{"compound": "Zn2SeTe", "space_group": "R3m, rhombohedral", "system": "substitutional Bi impurity at the Se site, x_Bi = 25%", "method": "HSE06", "remark": "doubtful", "total spin magnetic moment of the cell [μB]": 0.000, "maximum local spin moment [μB]": 0.000}